First-principles data

## low-density a-InGaZnO₄ (ρ = 5.24 g/cm³), O atom (bonded to 3 In and 1 Zn; 3.81 Å from the defect) at interstitial H (charge +1; as a hydroxyl; nearest metals In at 2.8 Å, Zn at 2.9 Å, In at 3.0 Å, Zn at 3.0 Å and In at 3.1 Å)
DFT-r2SCAN results
remark: such values missed their lab check; a learned potential made the glass; includes a lasting rearrangement of the glass
¹⁷O quadrupole coupling constant (C_Q): -2.71 MHz
quadrupolar asymmetry: 0.65

## a-InGaZnO (In:Ga:Zn = 3:2:1), O atom (bonded to 3 In and 1 Ga; 3.69 Å from the defect) at interstitial H (charge -1; as H on metal; nearest metals In at 1.9 Å, In at 1.9 Å, Zn at 2.7 Å, In at 3.2 Å and In at 3.3 Å)
HSE06 on r2SCAN geometries results
remark: such values missed their lab check; a learned potential made the glass; usually not the lowest form at this charge
¹⁷O quadrupole coupling constant (C_Q): 2.20 MHz

## amorphous In-Ga oxide (In:Ga = 1:1), O atom (bonded to 1 In and 2 Ga at 1.83 to 2.09 Å), defect-free, quenched sample 3
r2SCAN with semicore states results
remark: such values missed their lab check; a learned potential made the glass
¹⁷O quadrupole coupling constant (C_Q): 5.77 MHz

## a-InGaZnO (In:Ga:Zn = 1:3:2), O atom (bonded to 1 Ga and 3 Zn; 2.82 Å from the defect) at an O vacancy (charge 0; the missing O was bonded to 1 In, 1 Ga and 2 Zn; nearest metals Ga at 1.4 Å, Zn at 1.4 Å, In at 2.5 Å, Zn at 2.7 Å and Zn at 3.4 Å)
HSE06 on r2SCAN geometries results
remark: such values missed their lab check; a learned potential made the glass
¹⁷O quadrupole coupling constant (C_Q): -2.75 MHz

## a-InGaZnO (In:Ga:Zn = 3:1:2), O atom (bonded to 2 In and 2 Zn at 2.01 to 2.23 Å), undefected host, quenched structure no. 7
LAK on r2SCAN geometries results
remark: such values missed their lab check; a learned potential made the glass
¹⁷O quadrupole coupling constant (C_Q): 1.51 MHz

## amorphous In-Ga-Zn oxide (In:Ga:Zn = 1:1:2), O atom (bonded to 1 In and 3 Zn; 3.57 Å from the defect) at an O vacancy (charge +2; the missing O was bonded to 1 In, 1 Ga and 2 Zn; nearest metals Zn at 1.7 Å, In at 2.3 Å, Ga at 2.5 Å, Zn at 3.1 Å and Zn at 3.3 Å)
LAK on r2SCAN geometries results
remark: such values missed their lab check; a learned potential made the glass; includes a lasting rearrangement of the glass
¹⁷O quadrupole coupling constant (C_Q): -1.61 MHz

## amorphous In-Ga-Zn oxide (In:Ga:Zn = 3:1:1), O atom (bonded to 3 In and 1 Ga at 1.86 to 2.60 Å), defect-free, quenched sample 3
HSE06 on r2SCAN geometries results
remark: such values missed their lab check; a learned potential made the glass
¹⁷O quadrupole coupling constant (C_Q): -3.90 MHz

## amorphous In-Ga oxide (In:Ga = 3:1), O atom (bonded to 3 In and 1 Ga at 1.87 to 2.24 Å), defect-free, quenched sample 2
LAK on r2SCAN geometries results
remark: such values missed their lab check; a learned potential made the glass
¹⁷O quadrupole coupling constant (C_Q): -2.41 MHz

## a-InGaZnO (In:Ga:Zn = 1:3:6), O atom (bonded to 1 In, 1 Ga and 1 Zn at 1.86 to 2.15 Å), undefected host, quenched structure no. 1
HSE06 on r2SCAN geometries results
remark: such values missed their lab check; a learned potential made the glass
¹⁷O quadrupole coupling constant (C_Q): 4.27 MHz

## amorphous Ga-Zn oxide (Ga:Zn = 1:1), O atom (bonded to 2 Ga and 2 Zn; 3.24 Å from the defect) at an O vacancy holding one H (charge -1; as H on metal; the missing O was bonded to 2 Ga and 1 Zn; nearest metals Ga at 1.9 Å, Zn at 1.9 Å, Ga at 2.4 Å, Zn at 3.2 Å and Ga at 3.3 Å)
HSE06 on r2SCAN geometries results
remark: such values missed their lab check; a learned potential made the glass; metals trap two of the electrons, and in HSE06 such forms are almost never as stable as charge +1
¹⁷O quadrupole coupling constant (C_Q): 2.51 MHz

## amorphous In-Zn oxide (In:Zn = 1:3), O atom (bonded to 4 Zn; to 1 In and 3 Zn without the defect; 3.00 Å from the defect) at an O vacancy (charge 0; the missing O was bonded to 1 In and 3 Zn; nearest metals In at 1.7 Å, Zn at 1.8 Å, Zn at 1.9 Å, Zn at 2.3 Å and Zn at 3.4 Å)
DFT-r2SCAN results
remark: such values missed their lab check; a learned potential made the glass
¹⁷O quadrupole coupling constant (C_Q): -2.63 MHz
quadrupolar asymmetry: 0.81